DFT results

Li3AgTa2Nb2O12(100) slab in Pn-3, cubic / DFT-r2SCAN / surface energy per unit area: 1.05 J m⁻²
Mn4SbTe4 in I-4, tetragonal / DFT-r2SCAN / formation energy: -0.28 eV atom⁻¹
Hf8Ti3Ta5Al12 in P6mm, hexagonal / r2SCAN, Reuss's bound at 300 K / bulk modulus (Reuss bound) at room temperature calculated with r²SCAN: 136.4 GPa
Sc8Hf3TaN12 in C2 / DFT-r2SCAN / mass density: 7.62 g/cm³ / E_hull (compound itself excluded from the hull): 21 meV per atom / cohesive energy: 6.96 eV atom⁻¹ / density of states at the Fermi level: 0.22 per eV per atom
normal spinel cobalt gallate / DFT-r2SCAN / V/N: 10.4 Å^3/atom
Nd14Cu2P6S7 in P63/mmc / DFT-r2SCAN (remark: 4f moments left out) / net magnetization: 0.00 μB/atom
Ta2Fe4InGa in P4/mmm, tetragonal / DFT-r2SCAN / formation energy: -0.04 eV atom⁻¹
Rb2Te2 in Pbam, orthorhombic / r2SCAN+rVV10 / formation energy: -1.01 eV atom⁻¹
Ba4Bi3O11 in Amm2, orthorhombic / DFT-r2SCAN / net magnetization: 0.00 μB/atom
V2O3F in P4/m, tetragonal / r2SCAN+U / computed minimum direct band gap: 0.64 eV
Ba3Bi4O12 in Im-3m / DFT-r2SCAN / V/N: 16.5 Å^3/atom
Ba2Y2Sc2HfRu2As2O8 in I4/mmm, tetragonal / DFT (LDA) / bulk elastic modulus: 167 GPa
AgBi8Cu7O8Se2S6 in Pmm2 / r2SCAN+rVV10 / formation energy: -0.79 eV atom⁻¹
Sc3Hf4Ir4Pt3Sb7 in R3m, rhombohedral, gap: HSE06 / r2SCAN with the gap of HSE06, with independent particles / layer thickness d (OD = 3, λ = 193 nm): 39 nm / film refractive index at 193 nm: 2.29 / k_film(193 nm): 2.63
ZnAl2GeN4 in Pmn21 / DFT-r2SCAN / ε∞ (r2SCAN): 4.78
KGaV2O7 in P21/c, monoclinic / Boltzmann equation in r2SCAN+U / coherence fraction κC/κL at room temperature (r2SCAN+U, BTE): 24.27 % / κL,max/κL,min at room temperature from the r²SCAN+U phonon BTE: 1.29 / lowest directional κL at room temperature (r2SCAN+U, phonon BTE): 2.26 W/mK / average phonon linewidth-to-frequency ratio at room temperature from the Boltzmann transport equation with r2SCAN+U: 2.55 % / average lattice thermal conductivity at room temperature (r2SCAN+U): 2.58 W/mK